## chromium thiobromide (Pmmn), atomically thin sheet, 1L
LDA results
highest spin moment of any atom: 3.202 Bohr magnetons

## GdYAl2O6 (R32)
r2SCAN+rVV10 results
highest spin moment of any atom: 6.757 Bohr magnetons

## K2MgMnF6(110) surface (C2/m), film thickness 9.3 Å
PBE results
highest spin moment of any atom: 4.131 Bohr magnetons

## Ga5AlAs6 (R3), neutral arsenic-on-aluminum antisite defect, simulation box of 48 atoms
PBE+D3(BJ) results
highest spin moment of any atom: 0.000 Bohr magnetons

## GeSi5N8 (Pm), neutral interstitial nitrogen, simulation box of 28 atoms
PBE results
remark: doubtful
highest spin moment of any atom: 0.293 Bohr magnetons

## In2PN (P-4m2), neutral phosphorus vacancy defect, simulation box of 32 atoms
r2SCAN results
highest spin moment of any atom: 0.056 Bohr magnetons

## CoNiO3 (R3c)
HSE06 results
highest spin moment of any atom: 1.193 Bohr magnetons

## MnSbSe2I (C2/m)
PBEsol results
highest spin moment of any atom: 4.207 Bohr magnetons